Calculated properties

Formula, Space group, Case, Theory, Remark, Result
rutile TiO2 with 1 In for Ti and 1 P for Ti in 16 formula units, -, "lowest arrangement found, stress-free, space group Cm, the ideal rutile cell's axes a ≤ b", r2SCAN+rVV10, not checked against measurements; undoped rutile TiO2 comes out much too soft; includes local shifts around the defects, average a-axis polar displacement of titanium atoms 0.025 Å; average Ti polar off-centering along b 0.025 Å; avg. Ti polar shift ∥ c 0.012 Å
B substituting for Si at the coincidence interface of tetragonal MoSi2(110) with N-terminated WC-type TaN(0001), -, "one solute atom per 0.71 nm², matched at 4:9 surface cells, rotated by 0.1°, TaN strained by 2.8% and 2.5%", r²SCAN, "not checked against measurements; an idealized interface, with no sites tried inside the TaN; the host has moments that may be an artifact; the fracture surfaces are metastable", "free-surface segregation energy (substitutional, bulk MoSi2 reference, solute on the MoSi2 fracture face, negative = binding) -1.34 eV"
β-Si3N4 (0001) covered by 6.0 F and 6.0 NH per square nanometre, -, "surface F atom (bonded to Si, and to Al of the adsorbate; level with the adsorbate-free surface's top heavy atom) beside intact adsorbed AlMe3, coverage 0.67 per nm²", HSE06 ΔSCF on r2SCAN+rVV10 geometries, "its lab check passed, but had no case like this; at best metastable, as a reacted form is lower", BE(F 1s) relative to E_vac of the surface prior to adsorption (single-line experimental calibration) 692.55 eV
an extra Br atom in amorphous TiSi, -, mean over cells, r²SCAN, "not checked against measurements; a site's energy may be too low, if the glass itself settled; a most stable site has a host atom moved to another place, and a lower one may have been missed; a saddle's energy may be too low, if the glass itself settled; an unconverged hop may be higher; the chain of hops may not join up in DFT; a learned potential made the glass", ZPVE correction to the diffusion activation energy -0.01 eV
diamond (Fd-3m structure) in which bismuth substitutes for 0.781% of the carbon atoms (1.4×10²¹ impurities per cubic centimeter), -, "periodic array of neutral dopants, at the undoped r2SCAN lattice, no spin-orbit coupling", r²SCAN, not checked against measurements; its carriers are neither clearly free nor bound, shift with doping of the lowest-lying state of the split conduction band minimum (CBM) -0.126 eV; spectral weight of the lowest level of the split conduction band edge 47 %; doping-induced shift of the second-lowest level of the split conduction band edge -0.076 eV; spectral weight carried by the second-lowest level arising from the conduction-band-edge splitting 46 %
Rh (rhodium metal), Fm-3m, "isolated 3.08 nm thick (111) slab, 14 atomic layers, with 8 O atoms/nm² adsorbed in an ordered layer on the top face", r²SCAN, this method missed its lab check on elements' work functions, (Φ_top + Φ_bottom)/2 5.64 eV
"Ca,Nb-codoped polar orthorhombic ZrO2 (Pca2₁) with 6.25% Ca and 12.5% Nb on the cation sites", -, "stress-free, one quasi-random Zr26Nb4Ca2O64 cell", HSE, -, "εr^S (static, mean) 28.4; low-frequency dielectric constant along [100], the long axis, at constant strain 22.5; b-axis static k value at fixed strain 32.7; static dielectric constant along the polar c axis at fixed strain 30.2"
diffusion of the interstitial H along the Σ7 (321)[-111] symmetric tilt grain boundary in CsCl-type RuAl, -, -, RPBE, not checked against measurements, defect segregation energy with respect to bulk RuAl (negative = bound) -0.40 eV
a-InGaZnO4 (6.9 OH/nm²), -, "band of the Ga-O stretch of O bonded to Ga and Si (mixed with the antisymmetric Si-Cl stretch of Cl bonded to Si; one mode per cell) at the reacting site before the step O-H* + O-Si(SiCl3)Cl2* → (O)2Si(SiCl3)Cl* + HCl (earlier: Si2Cl6 binds at O-H and loses Cl as HCl; SiCl3 = trichlorosilyl), 1.2 nm² cell", GGA-PBEsol, "one small patch, and a learned potential made the glass", avg. bond length (stretching bonds) 1.809 Å
HF-mediated Sc–N bond scission in the ScN model cluster Sc(OH)2(H2O)-NHSc(OH)2(H2O) in water, -, "3 further explicit waters, etchant at 1 mol/L, a path on which the metal first binds the new group", ωB97M-V/C-PCM//B3LYP-D4, "this method missed its lab check; includes the metal's uptake of water; the metal may hold too few waters; forms with a further bridge, which can be much lower, were left out", "free energy of the Sc–F bond-forming transition state TS1 relative to the isolated reactants at 25 °C -79.4 kJ/mol; ΔG(separated reactants → TS2) for Sc–N bond cleavage with transfer of hydrogen at 25 °C -83.4 kJ/mol; relative Gibbs energy of the post-reaction complex (25 °C, separated reactants as zero) -204.5 kJ/mol"
"aqueous cleavage of the Si-C bond of the corner unit SiH-CH2 of the Si4(CH2)6 cage, H-terminated at its other corners (cluster model of SiC), by OH⁻", -, "3 further explicit waters, etchant at 1 mol/L, direct path with no adduct", ωB97M-V/SMD//B3LYP-D4, this method missed its lab check, largest free energy barrier at 25 °C measured from the reactants or any preceding minimum 131.2 kJ/mol; log10(k_Eyring/s⁻¹) per bond at 25 °C with 1 mol/L etchant -10.2; base-10 logarithm of the second-order rate constant per bond in L/(mol·s) from the Eyring equation at 25 °C and infinite dilution -10.2
amorphous gallium zinc oxide with an atomic Ga:Zn ratio of 1:1, -, "Zn atom (bonded to 4 O; to 5 O without the defect; 2.35 Å from the defect) at an O vacancy (charge 0; the missing O was bonded to 2 Ga and 2 Zn; nearest metals Ga at 1.2 Å, Ga at 1.6 Å, Zn at 2.4 Å, Zn at 2.4 Å and Zn at 3.4 Å)", r²SCAN, such values missed their lab check; a learned potential made the glass, QCC C_Q for Zn-67 16.1 MHz; electric-field-gradient (EFG) asymmetry η 0.18